Calculated properties

Compound	Symmetry	System	Functional	Remark	Surface energy [J/m²]
TiNb2Mo3 (0 1 0) surface	Cmm2, #35	11.3 Å film	r2SCAN	-	2.6
Ti2IrGe2 (1 0 0) surface	C2/m, #12	8.7 Å film	HISS	doubtful: it includes the strain energy of another functional's geometry	2.0
Nb5Ru6Pd (0 0 1) surface	Immm, #71	12.7 Å film	PET-OMat-S (machine-learned potential)	-	2.4
Mg2C	Fm-3m	(111) surface, 18.8 Å film	LDA	-	0.9